Calculated properties

Calculations on KCrSn2O6 (P63/mcm) with r2SCAN yield a net magnetic moment μ of 0.00 Bohr magnetons per atom. With r2SCAN, we obtain for Co3Fe3O8 (Cm) a ΔHf of -1.47 eV per atom. With r2SCAN+U, we obtain for Ti2ClF5 (Cm, monoclinic) a theoretical Eg^dir of 1.57 eV. Calculations on Na2(OH)I (Cmcm, orthorhombic) with PBE yield a G-modulus of 1.1 GPa and a Young's modulus of 3 GPa. With PBEsol+DMFT at 600 K with a fixed double counting, we obtain for RbCo5In6 (P6/mmm) (double counting: fixed, kelvin: 600) a DMFT magnetic-ion character of the band-edge states (lesser of the two edge values, 0 if there is no gap or a broad band defines it) of 0.0 %. Calculations on NaLa6FeI12 (R-3) with r2SCAN+rVV10 yield a cell volume per atom of 40.9 Å³ per atom. Calculations on Ti2V3Ga (P63/mmc) with r2SCAN yield a ΔHf of -0.16 eV per atom. With r2SCAN+rVV10, we obtain for LaThTe2Cl3 (P4/nmm) a cell volume per atom of 28.4 Å³ per atom.